DFT results

| Formula | Symmetry | System | Method | Remark | Result |
|---|---|---|---|---|---|
| MgHfZn2 | P4/mmm, tetragonal | - | BLYP | - | DOS within ~0.4 eV of EF 0.395 states/eV per atom |
| Hf5ZrC3N3 | Amm2, orthorhombic | neutral zirconium antisite on the hafnium site (next to 4 C and 2 N), 24-atom cell | MS0 | - | DOS within ~0.4 eV of EF 0.213 states/eV per atom |
| W2Mo2Ir3Pt | Pmm2, orthorhombic | neutral platinum antisite on the molybdenum site, 32-atom cell | PBEsol | - | DOS within ~0.4 eV of EF 0.584 states/eV per atom |
| Mg3RhPd2Ga3 | P-62m, hexagonal | neutral rhodium antisite on the magnesium site, 27-atom cell | HSE06 | doubtful: the cells may differ in a second way, such as a distortion that only some of them made, so their differences needn't come from the stated change | DOS within ~0.4 eV of EF 0.259 states/eV per atom |
| Hf2N | Pnnm | - | PBEsol | - | DOS within ~0.4 eV of EF 0.465 states/eV per atom |
| BaAg2InSe4 | I-42m, tetragonal | neutral vacant indium site, 32-atom cell | HSE12s | - | DOS within ~0.4 eV of EF 0.318 states/eV per atom |
| TaW2MoSe8 | Cm | neutral W vacancy (site 1 of 2), 24-atom cell | r2SCAN+D3(BJ) | doubtful: the average over energy may be far from the value at the Fermi level itself, and can even change the other way | DOS within ~0.4 eV of EF 0.363 states/eV per atom |
| Ta2Mo2Se7Te | Pm, monoclinic | - | HSE06+D3(BJ) | - | DOS within ~0.4 eV of EF 0.408 states/eV per atom |
| MgAuZn2 | I4/mmm, tetragonal | - | HISS | - | DOS within ~0.4 eV of EF 0.188 states/eV per atom |
| Ni3Sn | P63/mmc | Cd substituting for Ni, 1 in 18 | r²SCAN | - | DOS within ~0.4 eV of EF 0.718 states/eV per atom |
| Zr4O | Pm-3m | neutral Zr vacancy (14-fold site), 40-atom cell | optB86b-vdW | - | DOS within ~0.4 eV of EF 0.875 states/eV per atom |
| 2H-tantalum(IV) sulfide | - | - | HISS | - | DOS within ~0.4 eV of EF 0.528 states/eV per atom |
| Zr2TiNb2N5 | I4mm, tetragonal | oxygen atom occupying a nitrogen lattice site (next to 2 Nb and 4 Zr), 1 in 25 | GAM | - | DOS within ~0.4 eV of EF 0.357 states/eV per atom |
| Pt4Ni4Ge5Si3 | Cm, monoclinic | - | HISS | - | DOS within ~0.4 eV of EF 0.227 states/eV per atom |
| La3Bi2Te | Immm, orthorhombic | neutral native tellurium interstitial, 30-atom cell | r2SCAN+SOC | - | DOS within ~0.4 eV of EF 0.340 states/eV per atom |
| Ca2LaAl9 | C2/m, monoclinic | - | r2SCAN+D4 | - | DOS within ~0.4 eV of EF 0.415 states/eV per atom |
| TiMo3S5Se3 | Cm | neutral S-on-Mo antisite (site 2 of 3), 24-atom cell | rVV10 | doubtful: this method may have relaxed the cell to another structure than the given one | DOS within ~0.4 eV of EF 0.507 states/eV per atom |
| NiCuSn2 | Pmma, orthorhombic | zinc atom occupying a nickel lattice site, 1 in 8 | r²SCAN | - | DOS within ~0.4 eV of EF 0.443 states/eV per atom |
| EuFe2Si2 | I4/mmm | - | r²SCAN | doubtful: it relaxed to a cell whose proportions differ from the given one's by over 8% | DOS within ~0.4 eV of EF 1.534 states/eV per atom; spin polarization P close to the Fermi level 61.38 %; highest spin moment of any atom 6.644 μB |
| MgCu4In | F-43m, cubic | gold atom occupying a copper lattice site, 1 in 16 | HSE06 | - | DOS within ~0.4 eV of EF 0.326 states/eV per atom |
| Mg2Ni3As | R-3m, rhombohedral | - | r2SCAN+rVV10 | - | DOS within ~0.4 eV of EF 0.470 states/eV per atom |
| RhPtNiGa | F-43m | Mn substituting for Pt, 1 in 8 | PBEsol | - | DOS within ~0.4 eV of EF 1.066 states/eV per atom; spin polarization P close to the Fermi level -36.05 %; cell spin magnetic moment 10.13 μB; highest spin moment of any atom 3.227 μB |
| ZrTiN2 | I41/amd | neutral Ti-on-Zr antisite, 32-atom cell | MS-B86bl | - | DOS within ~0.4 eV of EF 0.423 states/eV per atom |
| ZrTaC2 | P3m1, trigonal | hafnium atom occupying a tantalum lattice site (site 2 of 3), 1 in 9 | PBEsol | - | DOS within ~0.4 eV of EF 0.261 states/eV per atom |